Simulation summary

formula & space group & theory & result \\
\hline
C1 Ge2 Sc2 Y2 & No. 139 & r2SCAN & electric field gradient (EFG) V_zz at germanium nuclei -2.50 ×10²¹ V/m²; EFG asymmetry parameter η at the Ge site 0.00; absolute value of the nuclear quadrupole coupling constant of germanium 11.9 MHz; position of the highest-frequency peak in the germanium NQR spectrum 1.98 MHz; electric field gradient (EFG) V_zz at carbon nuclei 1.00 ×10²¹ V/m²; EFG asymmetry parameter η at the C site 0.00 \\
Ni1 Rh1 Sc2 & No. 123 & r2SCAN & electric field gradient (EFG) V_zz at scandium nuclei -0.33 ×10²¹ V/m²; EFG asymmetry parameter η at the Sc site 0.00; absolute value of the nuclear quadrupole coupling constant of scandium 1.75 MHz; position of the highest-frequency peak in the scandium NQR spectrum 0.375 MHz; electric field gradient (EFG) V_zz at nickel nuclei 0.40 ×10²¹ V/m²; EFG asymmetry parameter η at the Ni site 0.00 \\
AgSbO(SeO3)2 & Cmcm & r2SCAN+rVV10 & electric field gradient (EFG) V_zz at selenium nuclei -39.2 ×10²¹ V/m²; EFG asymmetry parameter η at the Se site 0.41 \\
Fe3 Nb2 V1 & No. 194 & r2SCAN & electric field gradient (EFG) V_zz at niobium nuclei -0.71 ×10²¹ V/m²; EFG asymmetry parameter η at the Nb site 0.00; absolute value of the nuclear quadrupole coupling constant of niobium 5.50 MHz; position of the highest-frequency peak in the niobium NQR spectrum 0.916 MHz; electric field gradient (EFG) V_zz at vanadium nuclei -2.74 ×10²¹ V/m²; EFG asymmetry parameter η at the V site 0.00 \\
zirconium trichloride & No. 193 & r2SCAN+rVV10 & electric field gradient (EFG) V_zz at zirconium nuclei -13.3 ×10²¹ V/m²; EFG asymmetry parameter η at the Zr site 0.00; absolute value of the nuclear quadrupole coupling constant of zirconium 56.6 MHz; position of the highest-frequency peak in the zirconium NQR spectrum 17.0 MHz; electric field gradient (EFG) V_zz at chlorine nuclei -4.17 ×10²¹ V/m²; EFG asymmetry parameter η at the Cl site 0.41 \\
Ac1 Cs1 O2 & No. 166 & r2SCAN & electric field gradient (EFG) V_zz at oxygen nuclei 0.92 ×10²¹ V/m²; EFG asymmetry parameter η at the O site 0.00; absolute value of the nuclear quadrupole coupling constant of oxygen 0.568 MHz; position of the highest-frequency peak in the oxygen NQR spectrum 0.170 MHz \\
Np1 S6 Sc1 Sr2 & No. 14 & r2SCAN & electric field gradient (EFG) V_zz at strontium nuclei -2.98 ×10²¹ V/m²; EFG asymmetry parameter η at the Sr site 0.18; absolute value of the nuclear quadrupole coupling constant of strontium 22.0 MHz; position of the highest-frequency peak in the strontium NQR spectrum 3.65 MHz; electric field gradient (EFG) V_zz at scandium nuclei 1.17 ×10²¹ V/m²; EFG asymmetry parameter η at the Sc site 0.46 \\
Ag1 Mg2 Pd3 & No. 164 & r2SCAN & electric field gradient (EFG) V_zz at magnesium nuclei 0.26 ×10²¹ V/m²; EFG asymmetry parameter η at the Mg site 0.00; absolute value of the nuclear quadrupole coupling constant of magnesium 1.25 MHz; position of the highest-frequency peak in the magnesium NQR spectrum 0.375 MHz; electric field gradient (EFG) V_zz at silver nuclei -1.95 ×10²¹ V/m²; EFG asymmetry parameter η at the Ag site 0.00 \\
Ba2 Bi1 S5 Tl1 & No. 36 & r2SCAN+rVV10 & electric field gradient (EFG) V_zz at thallium nuclei 26.2 ×10²¹ V/m²; EFG asymmetry parameter η at the Tl site 0.66; electric field gradient (EFG) V_zz at bismuth nuclei -23.2 ×10²¹ V/m²; EFG asymmetry parameter η at the Bi site 0.09; absolute value of the nuclear quadrupole coupling constant of bismuth 237 MHz; position of the highest-frequency peak in the bismuth NQR spectrum 39.5 MHz \\
C17H8AgF3N2O3S & P-1 & r2SCAN+rVV10 & electric field gradient (EFG) V_zz at silver nuclei -14.4 ×10²¹ V/m²; EFG asymmetry parameter η at the Ag site 0.42; electric field gradient (EFG) V_zz at sulfur nuclei 2.56 ×10²¹ V/m²; EFG asymmetry parameter η at the S site 0.39; absolute value of the nuclear quadrupole coupling constant of sulfur 4.29 MHz; position of the highest-frequency peak in the sulfur NQR spectrum 2.20 MHz \\
calcium monocarbide & No. 12 & r2SCAN+rVV10 & electric field gradient (EFG) V_zz at calcium nuclei -2.61 ×10²¹ V/m²; EFG asymmetry parameter η at the Ca site 0.68; absolute value of the nuclear quadrupole coupling constant of calcium 2.57 MHz; position of the highest-frequency peak in the calcium NQR spectrum 0.524 MHz; electric field gradient (EFG) V_zz at carbon nuclei -6.21 ×10²¹ V/m²; EFG asymmetry parameter η at the C site 0.04 \\
Bi1 Fe1 Mn1 O6 Sr1 & No. 146 & r2SCAN+U & electric field gradient (EFG) V_zz at strontium nuclei 2.37 ×10²¹ V/m²; EFG asymmetry parameter η at the Sr site 0.00; absolute value of the nuclear quadrupole coupling constant of strontium 17.5 MHz; position of the highest-frequency peak in the strontium NQR spectrum 2.92 MHz; electric field gradient (EFG) V_zz at bismuth nuclei -18.7 ×10²¹ V/m²; EFG asymmetry parameter η at the Bi site 0.00 \\
La5ZnSe4 & I4/m & r2SCAN+rVV10 & electric field gradient (EFG) V_zz at zinc nuclei -1.20 ×10²¹ V/m²; EFG asymmetry parameter η at the Zn site 0.00; absolute value of the nuclear quadrupole coupling constant of zinc 3.54 MHz; position of the highest-frequency peak in the zinc NQR spectrum 1.06 MHz; electric field gradient (EFG) V_zz at selenium nuclei 1.88 ×10²¹ V/m²; EFG asymmetry parameter η at the Se site 0.59 \\
Ag8 Au1 Te6 & No. 148 & r2SCAN+rVV10 & electric field gradient (EFG) V_zz at tellurium nuclei -22.0 ×10²¹ V/m²; EFG asymmetry parameter η at the Te site 0.96 \\
K4Na2TeO6 & P21/c & r2SCAN & electric field gradient (EFG) V_zz at sodium nuclei -3.19 ×10²¹ V/m²; EFG asymmetry parameter η at the Na site 0.41; absolute value of the nuclear quadrupole coupling constant of sodium 8.02 MHz; position of the highest-frequency peak in the sodium NQR spectrum 4.12 MHz; electric field gradient (EFG) V_zz at tellurium nuclei 0.84 ×10²¹ V/m²; EFG asymmetry parameter η at the Te site 0.96 \\
NiPd2Zn3 & P-3m1 & r2SCAN & electric field gradient (EFG) V_zz at nickel nuclei 0.14 ×10²¹ V/m²; EFG asymmetry parameter η at the Ni site 0.00; absolute value of the nuclear quadrupole coupling constant of nickel 0.559 MHz; position of the highest-frequency peak in the nickel NQR spectrum 0.279 MHz \\
K4PbPu3O12 & R-3 & r2SCAN+U & electric field gradient (EFG) V_zz at lead nuclei 0.80 ×10²¹ V/m²; EFG asymmetry parameter η at the Pb site 0.79 \\
Ga6 Y1 Zn6 & No. 71 & r2SCAN & electric field gradient (EFG) V_zz at yttrium nuclei 1.18 ×10²¹ V/m²; EFG asymmetry parameter η at the Y site 0.75 \\
Pd4 Y1 Zn8 & No. 139 & r2SCAN & electric field gradient (EFG) V_zz at yttrium nuclei 5.44 ×10²¹ V/m²; EFG asymmetry parameter η at the Y site 0.00; electric field gradient (EFG) V_zz at palladium nuclei -6.39 ×10²¹ V/m²; EFG asymmetry parameter η at the Pd site 0.34; absolute value of the nuclear quadrupole coupling constant of palladium 102 MHz; position of the highest-frequency peak in the palladium NQR spectrum 29.9 MHz \\
Cl1 F6 I1 Rb2 & No. 1 & r2SCAN & electric field gradient (EFG) V_zz at iodine nuclei -26.9 ×10²¹ V/m²; EFG asymmetry parameter η at the I site 0.19; absolute value of the nuclear quadrupole coupling constant of iodine 447 MHz; position of the highest-frequency peak in the iodine NQR spectrum 133 MHz; electric field gradient (EFG) V_zz at chlorine nuclei 4.54 ×10²¹ V/m²; EFG asymmetry parameter η at the Cl site 0.19 \\
Fe1 Nb1 Te3 & No. 11 & r2SCAN+rVV10 & electric field gradient (EFG) V_zz at iron nuclei -6.81 ×10²¹ V/m²; EFG asymmetry parameter η at the Fe site 0.17; electric field gradient (EFG) V_zz at niobium nuclei 2.50 ×10²¹ V/m²; EFG asymmetry parameter η at the Nb site 0.45; absolute value of the nuclear quadrupole coupling constant of niobium 19.3 MHz; position of the highest-frequency peak in the niobium NQR spectrum 3.16 MHz \\
Rh2 Sn3 Y2 & No. 12 & r2SCAN & electric field gradient (EFG) V_zz at yttrium nuclei -4.66 ×10²¹ V/m²; EFG asymmetry parameter η at the Y site 0.69; electric field gradient (EFG) V_zz at rhodium nuclei 5.46 ×10²¹ V/m²; EFG asymmetry parameter η at the Rh site 0.58 \\
Al1 Cu1 Sr1 & No. 129 & r2SCAN & electric field gradient (EFG) V_zz at strontium nuclei 2.77 ×10²¹ V/m²; EFG asymmetry parameter η at the Sr site 0.00; absolute value of the nuclear quadrupole coupling constant of strontium 20.4 MHz; position of the highest-frequency peak in the strontium NQR spectrum 3.41 MHz; electric field gradient (EFG) V_zz at copper nuclei 0.99 ×10²¹ V/m²; EFG asymmetry parameter η at the Cu site 0.00 \\
Cr3 Sn2 V3 & No. 155 & r2SCAN & electric field gradient (EFG) V_zz at vanadium nuclei -2.36 ×10²¹ V/m²; EFG asymmetry parameter η at the V site 0.37; absolute value of the nuclear quadrupole coupling constant of vanadium 2.97 MHz; position of the highest-frequency peak in the vanadium NQR spectrum 0.627 MHz; electric field gradient (EFG) V_zz at chromium nuclei -1.43 ×10²¹ V/m²; EFG asymmetry parameter η at the Cr site 0.67 \\